Q: What does HISS give for In2SbS (P4/mmm)?
A: The density of states within about 0.2 eV of the Fermi energy is 0.244 states/eV per atom, the isotropic shear modulus μ (Hill approximation) is 34.41 GPa, the E_VRH is 87.93 GPa, the C11 is 115.5 GPa, the C12 is 63.42 GPa and the C13 is 28.47 GPa.

Q: What does DFT (PBEsol) give for InAl3P3Bi (P3m1)?
A: The density of states within about 0.2 eV of the Fermi energy is 0.115 states/eV per atom.

Task: estimate the HSE06 hybrid DFT result for Co2SnGe2 (P-3m1).
Answer: density of states within about 0.2 eV of the Fermi energy 0.357 states/eV per atom

Task: estimate the HSE06 hybrid DFT result for BaZnGa2Al (I-4m2) (-2% [001] uniaxial strain).
Answer: density of states within about 0.2 eV of the Fermi energy 0.285 states/eV per atom, E_strain 2.229 meV atom⁻¹ and applied uniaxial stress (σ > 0 for tension) -1.548 GPa